First-principles data

Formula  Symmetry  Case  Functional  Result
monoclinic C2HfTi  C2/m  (100) in-plane biaxial strain of +3.6%, no out-of-plane cell relaxation  r2SCAN  mean distance to the closest neighbouring atom 2.254 Å; shortest center-to-vertex distance in the C coordination polyhedron 2.222 Å; longest C–neighbour distance in the first coordination sphere 2.378 Å
SnSi5C6  R3  +1.6% biaxial strain in the (0001) plane, other dimensions held  PBEsol  mean distance to the closest neighbouring atom 1.924 Å; shortest center-to-vertex distance in the Sn coordination polyhedron 2.122 Å; longest Sn–neighbour distance in the first coordination sphere 2.142 Å
tetragonal F6Mg2RbTl  P4/mmm  with the lattice vectors of RbKMg2F6  PBEsol  mean distance to the closest neighbouring atom 2.175 Å; average distance from the Tl site to its 12 nearest neighbors 2.852 Å
S2V  -  2D slab, with the lattice vectors of TaS2  PBEsol  mean distance to the closest neighbouring atom 2.390 Å; vertical distance between the top and bottom atoms 2.888 Å; average distance from the V site to its 6 nearest neighbors 2.390 Å
Al8C4S3O  R3m  +1.5% biaxial strain in the (0001) plane, other dimensions held  PBEsol  mean distance to the closest neighbouring atom 2.007 Å; shortest center-to-vertex distance in the Al coordination polyhedron 1.890 Å; longest Al–neighbour distance in the first coordination sphere 2.022 Å
rock salt NSc  -  with the lattice vectors of HfN  PBEsol  mean distance to the closest neighbouring atom 2.253 Å; average distance from the Sc site to its 6 nearest neighbors 2.253 Å
hexagonal Hf3N3P5Sn3  P-6  with the lattice vectors of Sn3Ge3P5N3  PBEsol  mean distance to the closest neighbouring atom 2.202 Å; average distance from the Hf site to its 2 nearest neighbors 1.988 Å
orthorhombic Te3Y  Cmcm  +4.5% shear deformation between [010] and [001]  PBE+D3(BJ)  mean distance to the closest neighbouring atom 3.086 Å; shortest center-to-vertex distance in the Te coordination polyhedron 3.023 Å; longest Te–neighbour distance in the first coordination sphere 3.305 Å
tetragonal CdMgO4Zn2  P4mm  with the lattice vectors of MgCdSn2O4  r²SCAN+rVV10  mean distance to the closest neighbouring atom 2.005 Å; average distance from the Zn site to its 4 nearest neighbors 1.989 Å
monoclinic LaO3Sc  P21/m  with the lattice vectors of LaYO3  PBEsol  mean distance to the closest neighbouring atom 2.163 Å; average distance from the Sc site to its 7 nearest neighbors 2.344 Å
trigonal AlGa5P6  P3m1  +4.5% shear deformation between [0001] and [1-100]  PBEsol  mean distance to the closest neighbouring atom 2.349 Å; shortest center-to-vertex distance in the Al coordination polyhedron 2.352 Å; longest Al–neighbour distance in the first coordination sphere 2.374 Å
hexagonal IIn2Sb  P63mc  (0001) in-plane biaxial strain of +2%, no out-of-plane cell relaxation  PBE+D3(BJ)  mean distance to the closest neighbouring atom 2.960 Å; shortest center-to-vertex distance in the I coordination polyhedron 3.167 Å; longest I–neighbour distance in the first coordination sphere 3.167 Å
LaGeGa  I-4m2  on the lattice of LaGeSi  PBE  mean distance to the closest neighbouring atom 2.748 Å; average distance from the Ga site to its 3 nearest neighbors 2.488 Å
monoclinic AuCa6Mg  C2/m  with the lattice vectors of Ca6AuAl  PBE  mean distance to the closest neighbouring atom 3.161 Å; average distance from the Mg site to its 10 nearest neighbors 3.499 Å
double perovskite NiO6Sr2Te  C2/m  with the lattice vectors of Sr2ZnTeO6  PBEsol  mean distance to the closest neighbouring atom 2.066 Å; average distance from the Ni site to its 6 nearest neighbors 2.069 Å
trigonal CoTi  P-3m1  with the lattice vectors of CoAl  PBEsol  mean distance to the closest neighbouring atom 2.497 Å; average distance from the Ti site to its 12 nearest neighbors 2.698 Å